Simulation summary

V_Si defect near SiO<sub>2</sub>-covered Si(001) (model 3), Si side of interface 2, 3.3 Å in, site bound to 4 Si by HISS (remark: one site in one model; one charge is only metastable; the defect moves or rebonds away from this site; a nearby site is lower; the same calculation in HSE06 missed its lab check) → E(+2/+1) − E<sub>V</sub>, with E<sub>V</sub> of Si -0.26 eV